SnGe2O6 (C2/c, No. 15) was studied in strained cells' stresses (r2SCAN), where its longitudinal modulus used as AMSET input equals 145 GPa.
Mg2ZnAs2 (P3m1) was studied in strained cells' stresses (r2SCAN+rVV10), where its longitudinal modulus used as AMSET input equals 108 GPa.